Calculated properties

crystal, symmetry, case, method, remark, ionization energy [eV]
Ge6SnSe8, R-3, "sheet, 2 layers", HISS, -, 5.96
monoclinic Ta₂SrO₆(010) surface, C2/m, 5.8 Å thick film, r2SCAN+rVV10, -, 6.66
CoRhAs2, P21/m, "(010) surface, 3.5 Å film", HSEsol, -, 5.39
In4AlP2Sb3, C2, "(100) surface, 14.6 Å film", HSE12s+SOC, -, 4.52
monoclinic Zn₃CdS₃Se(010) surface, Cm, 5.9 Å thick film, N12-SX, -, 6.58
orthorhombic MnTlCl₃(010) surface, Pnma, 7.5 Å thick film, PBEsol, -, 5.58
ScIn3GaN5, R3m, "(11-20) surface, 5.2 Å film", PBEsol, -, 4.78
orthorhombic GaIn₂As₃(110) surface, C222₁, 17.0 Å thick film, HSEsol, -, 5.05
SnGeBi4Te8, -, sheet, r2SCAN, -, 5.11
rhombohedral MoVF₆(101̄0) surface, R3̄, 4.5 Å thick film, PBEsol, -, 5.49
CaSn2Te3, P-3m1, "(11-20) surface, 11.1 Å film", HISS, -, 4.55
monoclinic Al₂CuSe₃I(010) surface, Cm, 3.9 Å thick film, HSE06, -, 5.93
rhombohedral Ga₃B₂NP₄(112̄0) surface, R3m, 6.9 Å thick film, r2SCAN, -, 5.46
InSiO3, P-31m, "(11-20) surface, 4.8 Å film", HISS, -, 8.52
trigonal HfP₂O₆F₂, P3̄m1, "ultrathin sheet, 2-layer slab", rVV10, -, 8.10
V2CdCl6, C2/m, "sheet, 1 layer", HISS, not the ground state, 7.39